First-principles data

| Crystal | Space group | System | Theory | Remark | Result |
|---|---|---|---|---|---|
| Ti2CrIr | P4/mmm | - | vdW-DF2 | - | electronic density of states near the Fermi level (within about 0.4 eV) 0.872 states/eV per atom |
| Y3RhPd2In2Sn | Cm | neutral Rh-on-Pd antisite, 27-atom cell | r2SCAN | - | electronic density of states near the Fermi level (within about 0.4 eV) 0.615 states/eV per atom |
| NbSi3C4 | Pm | neutral carbon-on-silicon antisite defect (site 1 of 6), cell size N_atoms = 32 | HISS | - | electronic density of states near the Fermi level (within about 0.4 eV) 0.110 states/eV per atom |
| TiMo3S6Se2 | Pmm2 | - | r2SCAN | - | electronic density of states near the Fermi level (within about 0.4 eV) 0.332 states/eV per atom |
| HfZr3P4 | Pm-3m | - | HISS | - | electronic density of states near the Fermi level (within about 0.4 eV) 0.354 states/eV per atom |
| ZnNbF6 | R-3 | neutral niobium monovacancy, cell size N_atoms = 32 | r2SCAN | - | electronic density of states near the Fermi level (within about 0.4 eV) 0.785 states/eV per atom |
| HfZr4TiN6 | P3m1 | oxygen incorporated on the nitrogen sublattice (site 1 of 6), 1 in every 18 substituted | BEEF-vdW | - | electronic density of states near the Fermi level (within about 0.4 eV) 0.354 states/eV per atom |
| La4PdAg3 | P4/mmm | - | AM05 | - | electronic density of states near the Fermi level (within about 0.4 eV) 1.049 states/eV per atom |
| copper palladium nitride | Pm-3m | sulfur incorporated on the nitrogen sublattice, 1 in every 8 substituted | PBEsol | - | electronic density of states near the Fermi level (within about 0.4 eV) 0.167 states/eV per atom |
| Y3Rh2AuIn3 | P31m | neutral In-on-Rh antisite, 27-atom cell | rVV10 | - | electronic density of states near the Fermi level (within about 0.4 eV) 0.594 states/eV per atom |
| MgNi5As2 | C2/m | - | HSE06 | - | electronic density of states near the Fermi level (within about 0.4 eV) 0.392 states/eV per atom |
| Mo6CoPt | P4/mmm | neutral interstitial carbon atom, cell size N_atoms = 32 | SCAN+rVV10 | - | electronic density of states near the Fermi level (within about 0.4 eV) 0.887 states/eV per atom |
| ordered Hf0.5Zr0.5SeTe | P3m1 | neutral zirconium monovacancy (site 1 of 2), cell size N_atoms = 48 | HSE06+D3(BJ) | doubtful: the cell, or its vacuum, may be too small for this result | electronic density of states near the Fermi level (within about 0.4 eV) 0.121 states/eV per atom |
| YZrIr | P31m | neutral N interstitial, 27-atom cell | HLE17 | - | electronic density of states near the Fermi level (within about 0.4 eV) 0.938 states/eV per atom |
| Mg2Ir2Si | P4/mbm | neutral Mg vacancy, 40-atom cell | r2SCAN | - | electronic density of states near the Fermi level (within about 0.4 eV) 0.330 states/eV per atom |
| ScRhIn5 | P4/mmm | neutral rhodium monovacancy, cell size N_atoms = 28 | HSE06 | - | electronic density of states near the Fermi level (within about 0.4 eV) 0.322 states/eV per atom |
| Au9Ag2Sn | P4/mmm | - | vdW-DF3-opt2 | - | electronic density of states near the Fermi level (within about 0.4 eV) 0.341 states/eV per atom |
| La2Pt4InSi3 | P-4m2 | neutral silicon monovacancy (4-fold site), cell size N_atoms = 30 | r2SCAN | - | electronic density of states near the Fermi level (within about 0.4 eV) 0.543 states/eV per atom |
| MoRu4Ni3 | Pmm2 | - | PBEsol | - | electronic density of states near the Fermi level (within about 0.4 eV) 1.174 states/eV per atom; arithmetic mean of the Voigt and Reuss shear moduli 114.9 GPa; Hill Young's modulus EH 304.1 GPa; ν_VRH 0.324; vL (polycrystal) 6.278 km s⁻¹; polycrystalline shear wave velocity 3.206 km s⁻¹ |
| A15 Mo3Sn | Pm-3n | - | vdW-DF2 | - | electronic density of states near the Fermi level (within about 0.4 eV) 0.662 states/eV per atom |
| ordered Sn0.4Ge0.6 | C2 | manganese incorporated on the tin sublattice (next to 2 Ge and 2 Sn), 1 in every 12 substituted | r2SCAN+rVV10 | - | electronic density of states near the Fermi level (within about 0.4 eV) 0.165 states/eV per atom; near-EF spin polarization 25.78 %; total spin moment per cell 3.406 μ_B; maximum spin magnetic moment on a single atom 4.007 μ_B |
| La2Ir3CoSi4 | P-4m2 | - | HSE06 | - | electronic density of states near the Fermi level (within about 0.4 eV) 0.271 states/eV per atom |
| PtNi2Cu3Al6 | P4mm | Ag substituting for Ni (site 1 of 2), 1 in 8 | r2SCAN+rVV10 | - | electronic density of states near the Fermi level (within about 0.4 eV) 0.230 states/eV per atom |
| Zr6Ti12O | R-3m | neutral zirconium monovacancy, cell size N_atoms = 38 | r2SCAN+SOC | - | electronic density of states near the Fermi level (within about 0.4 eV) 1.098 states/eV per atom |